Calculated properties

We ran DFT-r2SCAN on the crystalline Mo3Ru/amorphous ZrO2 interface, interfacial oxygen 4.5 nm⁻² (remark: a learned potential made the glass) and found that its Φm of the separated electrode is 5.208 eV and its rigid work of separation is 3.531 J/m^2.
When the crystalline V/amorphous Al2O3 interface, interfacial oxygen 2 nm⁻² is calculated with DFT-r2SCAN (remark: a learned potential made the glass), the Φm of the separated electrode is 4.656 eV and the rigid work of separation is 3.291 J/m^2.
When crystalline CuTc on amorphous HfO2 with 2 O/nm² between them is calculated with DFT-r2SCAN (remark: a learned potential made the glass), the Φm of the separated electrode is 5.270 eV and the rigid work of separation is 2.114 J/m^2.
When largely disordered Zn3La on amorphous ZrO2 is calculated with DFT-r2SCAN (remark: a learned potential made the glass), the Φm of the separated electrode is 2.628 eV and the rigid work of separation is 2.892 J/m^2.